Computed values

1. TiNb<sub>2</sub>Mo<sub>5</sub> in I4/mmm, No. 139: r2SCAN meta-GGA (remark: doubtful) mixing enthalpy with respect to Im-3m Ti<sub>3</sub>Mo<sub>5</sub> and Im-3m Nb<sub>3</sub>Mo<sub>5</sub> -6.211 meV/atom